DFT results

We ran DFT (r2SCAN) on a defect pair of C at an interstitial site and a substitutional Al impurity (C_{i}–Al_{Si}) in diamond cubic silicon (charge 0, C2v symmetry, local vibrational mode: the 3rd highest of 3) and found that its harmonic wavenumber is 534 cm^-1 and its harmonic wavenumber for a supercell of 64 lattice sites with single-k-point sampling is 538 cm^-1.

We ran DFT (PBEsol) on the band of the skeletal bend at CH bonded to two C and Hf (mixed with the skeletal bend at Hf bonded to five C, two N and O; bend of CH bonded to two C and Hf; the higher in wavenumber of 2 such; 2 modes per cell) at the reacting site before the step O-Hf(C5H5)(NMe2)2* → O-HfH(C5H5)(NMe2)* + MeN=CH2 (earlier: HfCp(NMe2)3 binds at O-H and loses NMe2 as HNMe2) on low-cristobalite SiO2(101) (single-silanol coverage: 4.9 nm⁻²) (supercell cross-section 1.6 nm²) (remark: such values missed their lab check in r2SCAN+rVV10) and found that its intensity-weighted average harmonic wavenumber is 831 cm^-1.